Calculated properties

At the r2SCAN+rVV10 level, a LaCuOS (001) [P4/nmm]/SrHfO3 (010) [Pnma] stack shows a work of separation W_sep of 1.66 J m-2, a smallest cross-interface atomic separation of 1.93 angstrom and an interfacial dipole energy of 2.24 eV. According to r2SCAN+rVV10, a SrIn2P2 (10-10) [P63/mmc]/KDyS2 (10-14) [R-3m] stack has a work of separation W_sep of 0.67 J m-2, a smallest cross-interface atomic separation of 2.52 angstrom and an interfacial dipole energy of 0.43 eV.